Calculated properties

Q: What does r2SCAN molecular dynamics give for one impact of a neutral 15 eV Ar atom on bare Cu(111) plus 9.1 Cl/nm² (along the normal, straight-in line passing 0.84 Å from Cl (z = +1.6 Å) and 0.17 Å from Cu (z = −0.4 Å), z from the top, slab at 0 K) (remark: the total energy wasn't well conserved; one trajectory, not a mean)?
A: The energy of the most energetic Cu recoil in the target is 4.65 eV and the energy of the most energetic Cl recoil in the target is 5.68 eV.